Crystal; Symmetry; Method; Relative contribution of polar optical phonons to hole scattering in the pure crystal at 600 K [%]; Best-to-worst-axis S²σ ratio at 600 K from AMSET, at the hole concentration that maximises the best-axis S²σ; Peak thermoelectric power factor (PF) for holes along the most favorable axis calculated with AMSET at 600 K [μW/(cm K²)]; Electrical conductivity σ computed with AMSET for 10¹⁹ cm⁻³ hole doping at 600 K [S/cm]; AMSET carrier mobility at a p-type doping level of 10¹⁹ cm⁻³ and T = 600 K [cm²/Vs]
ZnMgSi2As4; I-4, #82; AMSET without the carriers' screening of phonons (r²SCAN's bands fitted to HSE06's, with spin-orbit coupling); 92; 1.1; 27.3; 81; 50